compound  system  functional  remark  result
amorphous InGaZnO4 (cooled at 270 K/ps)  O atom (bonded to 3 In and 1 Zn at 2.08 to 2.24 Å), defect-free, quenched sample 2  DFT (r2SCAN)  such values missed their lab check; a learned potential made the glass  ¹⁷O C_Q 3.81 MHz; electric-field-gradient (EFG) asymmetry η 0.21
amorphous In-Ga-Zn oxide (In:Ga:Zn = 1:3:2)  O atom (bonded to 1 In and 2 Ga; 3.95 Å from the defect) at an O vacancy holding two H (charge 0; as two H on metals; the missing O was bonded to 2 In and 1 Ga; nearest metals In at 1.8 Å, Ga at 1.8 Å, In at 2.3 Å, Ga at 3.1 Å and Ga at 3.2 Å)  HSE06 on r2SCAN geometries  such values missed their lab check; a learned potential made the glass  ¹⁷O C_Q 5.39 MHz
amorphous In-Ga-Zn oxide (In:Ga:Zn = 2:1:1)  O atom (bonded to 3 In and 1 Ga at 2.02 to 2.27 Å), defect-free, quenched sample 2  DFT (r2SCAN)  such values missed their lab check; a learned potential made the glass  ¹⁷O C_Q -3.68 MHz; electric-field-gradient (EFG) asymmetry η 0.47
amorphous In-Ga-Zn oxide (In:Ga:Zn = 1:2:1)  O atom (bonded to 2 Ga and 1 Zn; 2.87 Å from the defect) at interstitial H (charge -1; as a hydroxyl; nearest metals Zn at 2.5 Å, Zn at 2.5 Å, Zn at 2.5 Å, Ga at 3.2 Å and Ga at 3.2 Å)  LAK on r2SCAN geometries  such values missed their lab check; a learned potential made the glass; metals trap two of the electrons, and in HSE06 such forms are almost never as stable as charge +1; includes a lasting rearrangement of the glass  ¹⁷O C_Q 4.60 MHz
amorphous InZnO_x (In/Zn = 5/1)  O atom (bonded to 4 In at 2.08 to 2.43 Å), pristine structure from quench run 2  DFT (r2SCAN)  such values missed their lab check; a learned potential made the glass  ¹⁷O C_Q 2.25 MHz; electric-field-gradient (EFG) asymmetry η 0.79
amorphous InZnO_x (In/Zn = 1/3)  O atom (bonded to 1 In and 3 Zn at 1.93 to 2.11 Å), pristine structure from quench run 2  HSE06 on r2SCAN geometries  such values missed their lab check; a learned potential made the glass; the sign means little, as η is near 1  ¹⁷O C_Q 2.60 MHz
amorphous InZnO_x (In/Zn = 1/1)  O atom (bonded to 1 In and 2 Zn; 2.94 Å from the defect) at interstitial H (charge +1; as a hydroxyl; nearest metals In at 2.6 Å, Zn at 2.6 Å, In at 2.7 Å, In at 2.9 Å and In at 3.0 Å)  DFT (r2SCAN)  such values missed their lab check; a learned potential made the glass; includes a lasting rearrangement of the glass  ¹⁷O C_Q 4.60 MHz; electric-field-gradient (EFG) asymmetry η 0.80
amorphous indium gallium zinc oxide with an atomic ratio of In:Ga:Zn = 4:2:3  O atom (bonded to 3 In and 1 Zn; 3.03 Å from the defect) at interstitial H (charge -1; as a hydroxyl; nearest metals In at 2.3 Å, Zn at 2.5 Å, In at 2.6 Å, Zn at 2.8 Å and In at 2.9 Å)  DFT (r2SCAN)  such values missed their lab check; a learned potential made the glass; metals trap two of the electrons, and in HSE06 such forms are almost never as stable as charge +1; includes a lasting rearrangement of the glass  ¹⁷O C_Q -3.25 MHz; electric-field-gradient (EFG) asymmetry η 0.80
amorphous Ga2O3  O atom (bonded to 3 Ga; 2.59 Å from the defect) at interstitial H (charge -1; as H on metal; nearest metals Ga at 1.6 Å, Ga at 2.5 Å, Ga at 2.6 Å, Ga at 2.8 Å and Ga at 3.7 Å)  HSE06 on r2SCAN geometries  such values missed their lab check; a learned potential made the glass; usually not the lowest form at this charge; includes a lasting rearrangement of the glass  ¹⁷O C_Q 5.35 MHz
amorphous In-Ga oxide (In:Ga = 3:1)  O atom (bonded to 3 In and 1 Ga; 3.67 Å from the defect) at interstitial H (charge -1; as a hydroxyl; nearest metals In at 2.6 Å, In at 2.7 Å, In at 2.8 Å, In at 2.9 Å and In at 3.1 Å)  HSE06 on r2SCAN geometries  such values missed their lab check; a learned potential made the glass; it may ionize in a larger cell; metals trap two of the electrons, and in HSE06 such forms are almost never as stable as charge +1  ¹⁷O C_Q 3.52 MHz
amorphous In-Ga-Zn oxide (In:Ga:Zn = 1:1:4)  O atom (bonded to 1 Ga and 2 Zn; 3.46 Å from the defect) at an O vacancy holding one H (charge -1; as H on metal; the missing O was bonded to 1 In and 3 Zn; nearest metals Zn at 1.6 Å, Zn at 1.8 Å, In at 2.0 Å, Zn at 2.1 Å and Zn at 3.5 Å)  LAK on r2SCAN geometries  such values missed their lab check; a learned potential made the glass; it may ionize in a larger cell; metals trap two of the electrons, and in HSE06 such forms are almost never as stable as charge +1  ¹⁷O C_Q 4.67 MHz
amorphous indium gallium zinc oxide with an atomic ratio of In:Ga:Zn = 2:1:2  O atom (bonded to 1 In, 1 Ga and 1 Zn; 3.52 Å from the defect) at an O vacancy (charge +2; the missing O was bonded to 3 In; nearest metals In at 2.2 Å, In at 2.9 Å, In at 3.0 Å, Zn at 3.1 Å and Ga at 3.6 Å)  DFT (r2SCAN)  such values missed their lab check; a learned potential made the glass  ¹⁷O C_Q 4.00 MHz; electric-field-gradient (EFG) asymmetry η 0.37
amorphous indium gallium zinc oxide with an atomic ratio of In:Ga:Zn = 3:2:1  O atom (of a hydroxyl; neighbours Zn at 2.06 Å (which has 5 O), Ga at 2.11 Å (5 O), In at 2.49 Å (6 O); H at 0.970 Å; 0.97 Å from the defect) at interstitial H (charge -1; as a hydroxyl; nearest metals Zn at 2.5 Å, Ga at 2.5 Å, In at 2.7 Å, In at 2.8 Å and Ga at 3.0 Å)  DFT (r2SCAN)  such values missed their lab check; a learned potential made the glass; metals trap two of the electrons, and in HSE06 such forms are almost never as stable as charge +1  ¹⁷O C_Q -6.06 MHz; electric-field-gradient (EFG) asymmetry η 0.53
amorphous indium gallium zinc oxide with an atomic ratio of In:Ga:Zn = 5:1:6  O atom (bonded to 1 In and 3 Zn; to 3 Zn without the defect; 3.70 Å from the defect) at interstitial H (charge +1; as a hydroxyl; nearest metals Zn at 2.5 Å, In at 2.6 Å, In at 2.7 Å, In at 3.1 Å and Ga at 3.2 Å)  DFT (r2SCAN)  such values missed their lab check; a learned potential made the glass  ¹⁷O C_Q 2.02 MHz; electric-field-gradient (EFG) asymmetry η 0.26
amorphous indium gallium zinc oxide with an atomic ratio of In:Ga:Zn = 2:2:1  O atom (bonded to 1 In, 1 Ga and 1 Zn at 1.88 to 2.07 Å), pristine structure from quench run 3  r2SCAN with semicore states  such values missed their lab check; a learned potential made the glass  ¹⁷O C_Q 5.68 MHz